Simulation summary

omega-phase titanium, As$_{Ti}$ defect (11-fold site), on 1 of 36 sublattice sites; DFT (r2SCAN); a 4.563 Å; unit cell dimension c 2.817 Å; average distance from the dopant site to its 11 nearest neighbors 2.833 Å; atomic volume change ΔΩ/Ω$_{0}$ -0.475 %
ordered HfS$_{0.75}$Se$_{1.25}$ (Pm, monoclinic), Bi$_{Se}$ defect (site 2 of 5), on 1 of 10 sublattice sites; r2SCAN+D3(BJ); a 6.425 Å; b-axis lattice constant 3.671 Å; unit cell dimension c 12.48 Å; average distance from the dopant site to its 3 nearest neighbors 2.997 Å; atomic volume change ΔΩ/Ω$_{0}$ 1.981 %
Pb$_{7}$Se$_{5}$Te$_{2}$ (C2/m, monoclinic), Bi$_{Pb}$ defect (site 1 of 4), on 1 of 21 sublattice sites; DFT (PBEsol); a 7.581 Å; b-axis lattice constant 4.352 Å; unit cell dimension c 25.39 Å; average distance from the dopant site to its 6 nearest neighbors 2.975 Å; atomic volume change ΔΩ/Ω$_{0}$ -0.044 %
RbAgO$_{2}$ (Cmcm, orthorhombic); hybrid DFT (HSE06); a 4.720 Å; b-axis lattice constant 12.41 Å; unit cell dimension c 5.907 Å
UCu$_{2}$P$_{2}$ (P$\bar{3}$m1, trigonal); DFT (PBEsol); a 3.845 Å; unit cell dimension c 6.311 Å; ρ$_{calc}$ 8.778 g/cm³; average nearest-neighbor distance ⟨d$_{NN}$⟩ 2.411 Å; minimum atomic pair distance r$_{min}$ 2.326 Å
In$_{2}$AlN$_{3}$ (P3m1, trigonal), C$_{N}$ defect (site 2 of 6), on 1 of 18 sublattice sites; DFT (r2SCAN); a 3.387 Å; unit cell dimension c 16.78 Å; average distance from the dopant site to its 4 nearest neighbors 2.141 Å; atomic volume change ΔΩ/Ω$_{0}$ 0.326 %
monoclinic Ge₂KRb₃Zn₂ (Pm, monoclinic), rubidium-site strontium (site 3 of 3), 1 in 12; DFT (r2SCAN); a 6.809 Å; b-axis lattice constant 6.118 Å; unit cell dimension c 6.635 Å; average distance from the dopant site to its 15 nearest neighbors 3.884 Å; atomic volume change ΔΩ/Ω$_{0}$ -1.731 %
LaAl (Cmcm, orthorhombic); DFT (r2SCAN); a 9.483 Å; b-axis lattice constant 7.792 Å; unit cell dimension c 5.751 Å; ρ$_{calc}$ 5.186 g/cm³; average nearest-neighbor distance ⟨d$_{NN}$⟩ 2.998 Å; average distance from Al to its 2 nearest neighbors 2.753 Å; vs experiment: density = 5.145 g/cm³ (X-ray density)
BaPdAg$_{2}$ (R$\bar{3}$m, rhombohedral); DFT (r2SCAN); a 4.683 Å; unit cell dimension c 16.45 Å; ρ$_{calc}$ 7.324 g/cm³; average nearest-neighbor distance ⟨d$_{NN}$⟩ 2.868 Å; minimum atomic pair distance r$_{min}$ 2.747 Å
BaRu$_{2}$O$_{6}$ (P$\bar{3}$1m, trigonal); DFT (r2SCAN); a 5.293 Å; unit cell dimension c 5.481 Å; ρ$_{calc}$ 5.438 g/cm³; average nearest-neighbor distance ⟨d$_{NN}$⟩ 2.014 Å; minimum atomic pair distance r$_{min}$ 1.930 Å
BaPt$_{3}$Cu$_{2}$ (P6/mmm, hexagonal), Rb$_{Ba}$ defect, on 1 of 6 sublattice sites; DFT (r2SCAN); a 5.519 Å; unit cell dimension c 4.091 Å; average distance from the dopant site to its 18 nearest neighbors 3.351 Å; atomic volume change ΔΩ/Ω$_{0}$ -0.242 %
Sr2MgCu3As4 (C222), Mn substituting for Cu (5-fold site), 1 in 9; DFT (r2SCAN); a 6.211 Å; b-axis lattice constant 6.189 Å; unit cell dimension c 10.36 Å; average distance from the dopant site to its 5 nearest neighbors 2.524 Å; atomic volume change ΔΩ/Ω$_{0}$ 1.272 %
Ir7Rh (Fm-3m), Pt substituting for Ir (next to 10 Ir and 2 Rh), 1 in 28; DFT (r2SCAN); a 7.683 Å; average distance from the dopant site to its 12 nearest neighbors 2.737 Å; atomic volume change ΔΩ/Ω$_{0}$ 0.223 %
Zn$_{2}$HfO$_{4}$ (Pbam, orthorhombic), Nb$_{Hf}$ defect, on 1 of 4 sublattice sites; DFT (r2SCAN); a 5.222 Å; b-axis lattice constant 9.623 Å; unit cell dimension c 3.244 Å; average distance from the dopant site to its 6 nearest neighbors 2.093 Å; atomic volume change ΔΩ/Ω$_{0}$ -0.073 %
BaPt$_{4}$In (F$\bar{4}$3m, cubic), Cs$_{Ba}$ defect, on 1 of 4 sublattice sites; DFT (PBEsol); a 7.735 Å; average distance from the dopant site to its 16 nearest neighbors 3.249 Å; atomic volume change ΔΩ/Ω$_{0}$ 0.407 %
AlB2 (P6/mmm), Ga substituting for B, 1 in 48; DFT (r2SCAN); a 3.020 Å; unit cell dimension c 3.291 Å; average distance from the dopant site to its 3 nearest neighbors 1.963 Å; atomic volume change ΔΩ/Ω$_{0}$ 2.520 %
Sc$_{2}$SbBi (Pbcm, orthorhombic), Se$_{Bi}$ defect, on 1 of 8 sublattice sites; DFT (r2SCAN); a 8.374 Å; b-axis lattice constant 7.246 Å; unit cell dimension c 6.962 Å; average distance from the dopant site to its 6 nearest neighbors 2.923 Å; atomic volume change ΔΩ/Ω$_{0}$ -1.503 %
Bi$_{3}$Sb$_{3}$S$_{2}$Te$_{7}$ (P1, triclinic), As$_{Te}$ defect (site 1 of 7), on 1 of 14 sublattice sites; rVV10; a 4.318 Å; b-axis lattice constant 10.32 Å; unit cell dimension c 11.56 Å; average distance from the dopant site to its 6 nearest neighbors 3.104 Å; atomic volume change ΔΩ/Ω$_{0}$ -1.570 %
In$_{5}$Ga$_{3}$Te$_{2}$Se$_{6}$ (P3m1, trigonal); r2SCAN+D3(BJ); a 3.996 Å; unit cell dimension c 33.61 Å
LiGeSe$_{2}$ (P$\bar{1}$, triclinic), Al$_{Ge}$ defect (site 3 of 3), on 1 of 6 sublattice sites; DFT (PBEsol); a 6.662 Å; b-axis lattice constant 8.641 Å; unit cell dimension c 10.60 Å; average distance from the dopant site to its 4 nearest neighbors 2.409 Å; atomic volume change ΔΩ/Ω$_{0}$ -0.078 %
BaSi$_{2}$ (barium disilicide) (C2/m, monoclinic), Ge$_{Si}$ defect (site 2 of 2), on 1 of 16 sublattice sites; DFT (PBEsol); a 12.18 Å; b-axis lattice constant 4.182 Å; unit cell dimension c 7.179 Å; average distance from the dopant site to its 3 nearest neighbors 2.492 Å; atomic volume change ΔΩ/Ω$_{0}$ 0.532 %
Mg2CdZn2O5 (I-4m2), La substituting for Mg, 1 in 10; DFT (r2SCAN); a 3.326 Å; unit cell dimension c 23.43 Å; average distance from the dopant site to its 4 nearest neighbors 2.281 Å; atomic volume change ΔΩ/Ω$_{0}$ 2.869 %
ZrSi$_{2}$ (zirconium disilicide) (C2/c, monoclinic), In$_{Si}$ defect (next to 4 Si and 4 Zr), on 1 of 20 sublattice sites; DFT (r2SCAN); a 3.715 Å; b-axis lattice constant 14.93 Å; unit cell dimension c 3.682 Å; average distance from the dopant site to its 8 nearest neighbors 2.814 Å; atomic volume change ΔΩ/Ω$_{0}$ 1.567 %
Sc$_{5}$Al$_{3}$ (I4/mmm, tetragonal); DFT (r2SCAN); a 4.336 Å; unit cell dimension c 17.54 Å; ρ$_{calc}$ 3.079 g/cm³; average nearest-neighbor distance ⟨d$_{NN}$⟩ 2.989 Å; minimum atomic pair distance r$_{min}$ 2.963 Å